First-principles data

Formula & Symmetry & Functional & Result \\
\hline
monoclinic AsLa4STe2 & P2/m, No. 10 & r²SCAN+rVV10 & Fermi-level density of states 0.44 per eV per atom \\
C22H22N2O6 & P-1 & r²SCAN+rVV10 & distance to the convex hull 155 meV per atom; cohesive energy of the solid 5.06 eV per atom; mass per unit volume 1.47 g/cm^3 \\
cubic IrRuScSn & F-43m, No. 216 & r²SCAN & heat of formation -0.72 eV per atom \\
monoclinic FrPbSb & C2/m, No. 12 & r²SCAN+rVV10 & magnitude of the Sb quadrupole coupling constant 188 MHz; Sb NQR frequency ν_NQR (highest line) 56.3 MHz \\